interstitial O in the subsurface of Ni/Si-terminated NiSi(010), axes b < a < c, weakest-bound atom of a 5.2 O atoms/nm² adlayer (3 per cell), rest left on the surface, most stable site within 2.15 Å below the surface
functional: r2SCAN+rVV10 on rescaled rev-vdW-DF2 geometries
remark: the same calculation in rev-vdW-DF2 missed its lab check on pure metals; a whole plane shifted sideways, so it may depend on the slab's size; metastable, as a structure with a displaced host atom lies lower
energy referenced to oxygen adsorbed on the surface: 2.01 eV